Q: What does PBEsol + harmonic transition-state theory on rescaled r2SCAN geometries and vibrations give for sulfur hopping between interstitial positions in TaN in P-62m (at rest S takes a site of N and pushes that atom out, in the fastest direction, along [001], under 1 bar of S2, as if the solution stayed dilute and no compound formed) (remark: not checked against measurements; the small cell strains the interstitial, raising its energy; the small cell strains the saddle, raising its energy; one saddle of the network is mostly a move of host atoms, with an assumed prefactor; a lower path may have been missed)?
A: The base-10 logarithm of the permeability in atoms per meter per second at 100 °C is -89.8, the base-10 logarithm of the permeability in atoms per meter per second at 400 °C is -42.4 and the base-10 logarithm of the permeability in atoms per meter per second at 800 °C is -20.3.